Relaxed structures from a DFT study of an ordered alloy with Y on 1 of 16 Ru sites in Ru (P63/mmc); neutral Ru15Y cell of symmetry P-6m2, in tension along [0001]

They can include metastable forms, forms that only their symmetry keeps from distorting, and reference structures, such as a clean host or a free molecule. Many lattices were held, and may come from another functional.

The crystal with its guest (Ru15Y), relaxed in r2SCAN with the lattice free:
{"group": "P-6m2", "cell": {"a": 5.474, "c": 8.704}, "sites": [["Ru", "1b", 0, 0, 0.5], ["Ru", "2i", "2/3", "1/3", 0.2454], ["Ru", "3j", 0.5007, 0.0015, 0], ["Ru", "3k", 0.5057, 0.0115, 0.5], ["Ru", "6n", 0.172, 0.344, 0.2628], ["Y", "1a", 0, 0, 0]]}

The crystal with its guest (Ru15Y), relaxed in r2SCAN with its tensile strain held at 1% and its other strains free:
{"group": "P-6m2", "cell": {"a": 5.46, "c": 8.791}, "sites": [["Ru", "1b", 0, 0, 0.5], ["Ru", "2i", "2/3", "1/3", 0.2451], ["Ru", "3j", 0.5006, 0.0013, 0], ["Ru", "3k", 0.5055, 0.011, 0.5], ["Ru", "6n", 0.1719, 0.3438, 0.2636], ["Y", "1a", 0, 0, 0]]}

The crystal with its guest (Ru15Y), relaxed in r2SCAN with its tensile strain held at 2.5% and its other strains free:
{"group": "P-6m2", "cell": {"a": 5.442, "c": 8.922}, "sites": [["Ru", "1b", 0, 0, 0.5], ["Ru", "2i", "2/3", "1/3", 0.2447], ["Ru", "3j", 0.5005, 0.001, 0], ["Ru", "3k", 0.5052, 0.0104, 0.5], ["Ru", "6n", 0.1717, 0.3435, 0.2648], ["Y", "1a", 0, 0, 0]]}

The crystal with its guest (Ru15Y), relaxed in r2SCAN with its tensile strain held at 5% and its other strains free:
{"group": "P-6m2", "cell": {"a": 5.414, "c": 9.139}, "sites": [["Ru", "1f", "2/3", "1/3", 0.5], ["Ru", "2h", "1/3", "2/3", 0.2431], ["Ru", "3j", 0.1668, 0.3336, 0], ["Ru", "3k", 0.1715, 0.343, 0.5], ["Ru", "6n", 0.3242, 0.1621, 0.2677], ["Y", "1e", "2/3", "1/3", 0]]}

The crystal with its guest (Ru15Y), relaxed in r2SCAN with its tensile strain held at 7.5% and its other strains free:
{"group": "P-6m2", "cell": {"a": 5.389, "c": 9.357}, "sites": [["Ru", "1f", "2/3", "1/3", 0.5], ["Ru", "2h", "1/3", "2/3", 0.2381], ["Ru", "3j", 0.1662, 0.3325, 0], ["Ru", "3k", 0.1715, 0.3429, 0.5], ["Ru", "6n", 0.3257, 0.1629, 0.2714], ["Y", "1e", "2/3", "1/3", 0]]}

The crystal with its guest (Ru15Y), relaxed in r2SCAN with its tensile strain held at 10% and its other strains free:
{"group": "P-6m2", "cell": {"a": 5.365, "c": 9.575}, "sites": [["Ru", "1b", 0, 0, 0.5], ["Ru", "2i", "2/3", "1/3", 0.23], ["Ru", "3j", 0.0023, 0.5011, 0], ["Ru", "3k", 0.5052, 0.0104, 0.5], ["Ru", "6n", 0.1693, 0.3386, 0.2758], ["Y", "1a", 0, 0, 0]]}

The crystal with its guest (Ru15Y), relaxed in r2SCAN with its tensile strain held at 12.5% and its other strains free:
{"group": "P-6m2", "cell": {"a": 5.342, "c": 9.792}, "sites": [["Ru", "1f", "2/3", "1/3", 0.5], ["Ru", "2h", "1/3", "2/3", 0.2235], ["Ru", "3j", 0.1651, 0.3302, 0], ["Ru", "3k", 0.1728, 0.3457, 0.5], ["Ru", "6n", 0.3307, 0.1653, 0.2805], ["Y", "1e", "2/3", "1/3", 0]]}

The crystal with its guest (Ru15Y), relaxed in r2SCAN with its tensile strain held at 15% and its other strains free:
{"group": "P-6m2", "cell": {"a": 5.32, "c": 10.01}, "sites": [["Ru", "1b", 0, 0, 0.5], ["Ru", "2i", "2/3", "1/3", 0.219], ["Ru", "3j", 0.0031, 0.5016, 0], ["Ru", "3k", 0.5068, 0.0137, 0.5], ["Ru", "6n", 0.167, 0.3339, 0.2845], ["Y", "1a", 0, 0, 0]]}

The crystal with its guest (Ru15Y), relaxed in r2SCAN with its tensile strain held at 20% and its other strains free:
{"group": "P-6m2", "cell": {"a": 5.275, "c": 10.445}, "sites": [["Ru", "1b", 0, 0, 0.5], ["Ru", "2i", "2/3", "1/3", 0.2113], ["Ru", "3j", 0.0043, 0.5022, 0], ["Ru", "3k", 0.5083, 0.0167, 0.5], ["Ru", "6n", 0.1658, 0.3316, 0.2916], ["Y", "1a", 0, 0, 0]]}

The crystal with its guest (Ru15Y), relaxed in r2SCAN with its tensile strain held at 17.5% and its other strains free:
{"group": "P-6m2", "cell": {"a": 5.297, "c": 10.227}, "sites": [["Ru", "1b", 0, 0, 0.5], ["Ru", "2i", "2/3", "1/3", 0.2148], ["Ru", "3j", 0.0036, 0.5018, 0], ["Ru", "3k", 0.5075, 0.015, 0.5], ["Ru", "6n", 0.1665, 0.333, 0.288], ["Y", "1a", 0, 0, 0]]}

The crystal with its guest (Ru15Y), relaxed in PBEsol with the lattice free:
{"group": "P-6m2", "cell": {"a": 5.444, "c": 8.663}, "sites": [["Ru", "1b", 0, 0, 0.5], ["Ru", "2i", "2/3", "1/3", 0.2459], ["Ru", "3j", 0.5007, 0.0014, 0], ["Ru", "3k", 0.5051, 0.0102, 0.5], ["Ru", "6n", 0.1714, 0.3428, 0.2619], ["Y", "1a", 0, 0, 0]]}

The crystal with its guest (Ru15Y), relaxed in PBEsol with its tensile strain held at 1% and its other strains free:
{"group": "P-6m2", "cell": {"a": 5.431, "c": 8.749}, "sites": [["Ru", "1b", 0, 0, 0.5], ["Ru", "2i", "2/3", "1/3", 0.2457], ["Ru", "3j", 0.5006, 0.0013, 0], ["Ru", "3k", 0.5049, 0.0098, 0.5], ["Ru", "6n", 0.1714, 0.3427, 0.2626], ["Y", "1a", 0, 0, 0]]}

The crystal with its guest (Ru15Y), relaxed in PBEsol with its tensile strain held at 2.5% and its other strains free:
{"group": "P-6m2", "cell": {"a": 5.413, "c": 8.879}, "sites": [["Ru", "1b", 0, 0, 0.5], ["Ru", "2i", "2/3", "1/3", 0.2452], ["Ru", "3j", 0.5005, 0.0011, 0], ["Ru", "3k", 0.5046, 0.0092, 0.5], ["Ru", "6n", 0.1712, 0.3423, 0.2639], ["Y", "1a", 0, 0, 0]]}

The crystal with its guest (Ru15Y), relaxed in PBEsol with its tensile strain held at 5% and its other strains free:
{"group": "P-6m2", "cell": {"a": 5.386, "c": 9.096}, "sites": [["Ru", "1b", 0, 0, 0.5], ["Ru", "2i", "2/3", "1/3", 0.2441], ["Ru", "3j", 0.5003, 0.0006, 0], ["Ru", "3k", 0.5042, 0.0084, 0.5], ["Ru", "6n", 0.1707, 0.3415, 0.2665], ["Y", "1a", 0, 0, 0]]}

The crystal with its guest (Ru15Y), relaxed in PBEsol with its tensile strain held at 7.5% and its other strains free:
{"group": "P-6m2", "cell": {"a": 5.362, "c": 9.312}, "sites": [["Ru", "1f", "2/3", "1/3", 0.5], ["Ru", "2h", "1/3", "2/3", 0.2409], ["Ru", "3j", 0.1665, 0.3329, 0], ["Ru", "3k", 0.1708, 0.3415, 0.5], ["Ru", "6n", 0.3262, 0.1631, 0.27], ["Y", "1e", "2/3", "1/3", 0]]}

The crystal with its guest (Ru15Y), relaxed in PBEsol with its tensile strain held at 10% and its other strains free:
{"group": "P-6m2", "cell": {"a": 5.339, "c": 9.529}, "sites": [["Ru", "1b", 0, 0, 0.5], ["Ru", "2i", "2/3", "1/3", 0.2332], ["Ru", "3j", 0.0013, 0.5007, 0], ["Ru", "3k", 0.5043, 0.0086, 0.5], ["Ru", "6n", 0.1694, 0.3388, 0.2741], ["Y", "1a", 0, 0, 0]]}

The crystal with its guest (Ru15Y), relaxed in PBEsol with its tensile strain held at 12.5% and its other strains free:
{"group": "P-6m2", "cell": {"a": 5.315, "c": 9.745}, "sites": [["Ru", "1b", 0, 0, 0.5], ["Ru", "2i", "2/3", "1/3", 0.2261], ["Ru", "3j", 0.0022, 0.5011, 0], ["Ru", "3k", 0.5049, 0.0098, 0.5], ["Ru", "6n", 0.1683, 0.3366, 0.2783], ["Y", "1a", 0, 0, 0]]}

The crystal with its guest (Ru15Y), relaxed in PBEsol with its tensile strain held at 17.5% and its other strains free:
{"group": "P-6m2", "cell": {"a": 5.271, "c": 10.178}, "sites": [["Ru", "1b", 0, 0, 0.5], ["Ru", "2i", "2/3", "1/3", 0.2167], ["Ru", "3j", 0.0029, 0.5015, 0], ["Ru", "3k", 0.5066, 0.0132, 0.5], ["Ru", "6n", 0.1665, 0.3331, 0.2865], ["Y", "1a", 0, 0, 0]]}

The crystal with its guest (Ru15Y), relaxed in PBEsol with its tensile strain held at 20% and its other strains free:
{"group": "P-6m2", "cell": {"a": 5.248, "c": 10.395}, "sites": [["Ru", "1b", 0, 0, 0.5], ["Ru", "2i", "2/3", "1/3", 0.2128], ["Ru", "3j", 0.0037, 0.5019, 0], ["Ru", "3k", 0.5072, 0.0144, 0.5], ["Ru", "6n", 0.166, 0.3321, 0.2899], ["Y", "1a", 0, 0, 0]]}

The crystal with its guest (Ru15Y), relaxed in PBEsol with its tensile strain held at 15% and its other strains free:
{"group": "P-6m2", "cell": {"a": 5.293, "c": 9.962}, "sites": [["Ru", "1b", 0, 0, 0.5], ["Ru", "2i", "2/3", "1/3", 0.2206], ["Ru", "3j", 0.0027, 0.5014, 0], ["Ru", "3k", 0.5057, 0.0113, 0.5], ["Ru", "6n", 0.1674, 0.3349, 0.2824], ["Y", "1a", 0, 0, 0]]}

The crystal with its guest (Ru15Y), relaxed in RPBE with the lattice free:
{"group": "P-6m2", "cell": {"a": 5.538, "c": 8.809}, "sites": [["Ru", "1b", 0, 0, 0.5], ["Ru", "2i", "2/3", "1/3", 0.2454], ["Ru", "3j", 0.5008, 0.0016, 0], ["Ru", "3k", 0.5057, 0.0114, 0.5], ["Ru", "6n", 0.172, 0.344, 0.2628], ["Y", "1a", 0, 0, 0]]}

The crystal with its guest (Ru15Y), relaxed in RPBE with its tensile strain held at 1% and its other strains free:
{"group": "P-6m2", "cell": {"a": 5.524, "c": 8.897}, "sites": [["Ru", "1b", 0, 0, 0.5], ["Ru", "2i", "2/3", "1/3", 0.2451], ["Ru", "3j", 0.5007, 0.0015, 0], ["Ru", "3k", 0.5055, 0.011, 0.5], ["Ru", "6n", 0.1719, 0.3439, 0.2636], ["Y", "1a", 0, 0, 0]]}

The crystal with its guest (Ru15Y), relaxed in RPBE with its tensile strain held at 2.5% and its other strains free:
{"group": "P-6m2", "cell": {"a": 5.506, "c": 9.029}, "sites": [["Ru", "1b", 0, 0, 0.5], ["Ru", "2i", "2/3", "1/3", 0.2447], ["Ru", "3j", 0.5006, 0.0012, 0], ["Ru", "3k", 0.5051, 0.0102, 0.5], ["Ru", "6n", 0.1717, 0.3434, 0.2649], ["Y", "1a", 0, 0, 0]]}

The crystal with its guest (Ru15Y), relaxed in RPBE with its tensile strain held at 5% and its other strains free:
{"group": "P-6m2", "cell": {"a": 5.479, "c": 9.249}, "sites": [["Ru", "1b", 0, 0, 0.5], ["Ru", "2i", "2/3", "1/3", 0.2433], ["Ru", "3j", 0.5003, 0.0006, 0], ["Ru", "3k", 0.5047, 0.0093, 0.5], ["Ru", "6n", 0.1711, 0.3422, 0.2676], ["Y", "1a", 0, 0, 0]]}

The crystal with its guest (Ru15Y), relaxed in RPBE with its tensile strain held at 7.5% and its other strains free:
{"group": "P-6m2", "cell": {"a": 5.454, "c": 9.47}, "sites": [["Ru", "1b", 0, 0, 0.5], ["Ru", "2i", "2/3", "1/3", 0.2384], ["Ru", "3j", 0.0004, 0.5002, 0], ["Ru", "3k", 0.5047, 0.0094, 0.5], ["Ru", "6n", 0.1704, 0.3408, 0.2714], ["Y", "1a", 0, 0, 0]]}

The crystal with its guest (Ru15Y), relaxed in RPBE with its tensile strain held at 10% and its other strains free:
{"group": "P-6m2", "cell": {"a": 5.431, "c": 9.69}, "sites": [["Ru", "1b", 0, 0, 0.5], ["Ru", "2i", "2/3", "1/3", 0.231], ["Ru", "3j", 0.0016, 0.5008, 0], ["Ru", "3k", 0.5049, 0.0098, 0.5], ["Ru", "6n", 0.1693, 0.3387, 0.2756], ["Y", "1a", 0, 0, 0]]}

The crystal with its guest (Ru15Y), relaxed in RPBE with its tensile strain held at 12.5% and its other strains free:
{"group": "P-6m2", "cell": {"a": 5.408, "c": 9.91}, "sites": [["Ru", "1b", 0, 0, 0.5], ["Ru", "2i", "2/3", "1/3", 0.2243], ["Ru", "3j", 0.0025, 0.5013, 0], ["Ru", "3k", 0.5058, 0.0115, 0.5], ["Ru", "6n", 0.168, 0.336, 0.2801], ["Y", "1a", 0, 0, 0]]}

The crystal with its guest (Ru15Y), relaxed in RPBE with its tensile strain held at 17.5% and its other strains free:
{"group": "P-6m2", "cell": {"a": 5.365, "c": 10.35}, "sites": [["Ru", "1f", "2/3", "1/3", 0.5], ["Ru", "2h", "1/3", "2/3", 0.2156], ["Ru", "3j", 0.1653, 0.3306, 0], ["Ru", "3k", 0.174, 0.348, 0.5], ["Ru", "6n", 0.3341, 0.1671, 0.2879], ["Y", "1e", "2/3", "1/3", 0]]}

The crystal with its guest (Ru15Y), relaxed in RPBE with its tensile strain held at 20% and its other strains free:
{"group": "P-6m2", "cell": {"a": 5.342, "c": 10.571}, "sites": [["Ru", "1b", 0, 0, 0.5], ["Ru", "2i", "2/3", "1/3", 0.2118], ["Ru", "3j", 0.004, 0.502, 0], ["Ru", "3k", 0.508, 0.016, 0.5], ["Ru", "6n", 0.1658, 0.3316, 0.2916], ["Y", "1a", 0, 0, 0]]}

The crystal with its guest (Ru15Y), relaxed in RPBE with its tensile strain held at 15% and its other strains free:
{"group": "P-6m2", "cell": {"a": 5.386, "c": 10.13}, "sites": [["Ru", "1f", "2/3", "1/3", 0.5], ["Ru", "2h", "1/3", "2/3", 0.2193], ["Ru", "3j", 0.1653, 0.3306, 0], ["Ru", "3k", 0.1731, 0.3463, 0.5], ["Ru", "6n", 0.3323, 0.1662, 0.2841], ["Y", "1e", "2/3", "1/3", 0]]}
